{"compound": "Ca2HfO6Pb", "space_group": "No. 14", "system": "partner: Ag(111)", "method": "r2SCAN", "work of adhesion to Ag(111) by r2SCAN [J/m²]": 1.01, "wetting ratio with Ag(111) by r2SCAN": 0.56, "energy of the interface with Ag(111) by r2SCAN [J/m²]": 1.13}
{"compound": "BiInO12Ta2Y2", "space_group": "No. 13", "system": "partner: Ag(111)", "method": "r2SCAN", "work of adhesion to Ag(111) by r2SCAN [J/m²]": 1.45, "wetting ratio with Ag(111) by r2SCAN": 0.80, "energy of the interface with Ag(111) by r2SCAN [J/m²]": 0.26}
{"compound": "corundum-type In2O3", "space_group": "R-3c", "method": "r2SCAN", "work of adhesion to Ag(111) by r2SCAN [J/m²]": 1.07, "energy of the interface with Ag(111) by r2SCAN [J/m²]": 1.54, "wetting ratio with Ag(111) by r2SCAN": 0.59}
{"compound": "O3Y2", "space_group": "No. 167", "system": "partner: Ag(111)", "method": "r2SCAN", "work of adhesion to Ag(111) by r2SCAN [J/m²]": 0.47, "wetting ratio with Ag(111) by r2SCAN": 0.26, "energy of the interface with Ag(111) by r2SCAN [J/m²]": 2.02}